{"compound": "CaMgIn2Al", "space_group": "No. 119", "method": "HSE06", "mean density of states in a window of roughly ±0.2 eV centred on E_F [states/eV per atom]": 0.192}
{"compound": "BaZn2", "space_group": "No. 74", "method": "PBEsol", "cell volume per atom [Å^3/atom]": 24.4}